Simulation summary

At the PBEsol+D3(BJ) level, RbSnSb (R3m) shows a volume per atom of 35.8 Å3/atom.

According to hybrid DFT (HSE06), Li₃TaSe₂Te₂ (Cmm2) (uniaxial [010] strain of -0.75%) has a theoretical Eg of 2.81 eV.

At the hybrid DFT (HSE06) level, Zn₅S₃Te₂ (C2) (uniaxial [010] strain of -1.5%) shows a maximum distance from Zn to its first-shell neighbors of 2.634 Å and a ⟨ε⊥⟩ of 0.548 %.

At the rMS-RPBEl level, BaMoBiO₆ (P312) shows a ΔHf of -1.72 eV per atom.

According to DFT (LDA), rubidium hexafluorobromate (RbBrF₆) (R3̄m) has a volume per atom of 14.0 Å3/atom.

According to DFT (PBEsol), BaCu2O4 (I41/a) has a theoretical direct band gap of 0.736 eV.

At the hybrid DFT (HSE06) level, CdHg₅Te₆ (P3m1) (under uniaxial strain of +1.6% in the [0001] direction, other dimensions fixed) shows a strain energy of 1.819 meV per atom and a longitudinal stress in uniaxial tension (+) or compression (−) of 1.037 GPa.

At the DFT (r2SCAN) level, Ba₂Pd₃Ga (Pmm2) (lattice fixed to that of Ba₂Au₃Ga) shows a theoretical Eg of 0.00 eV.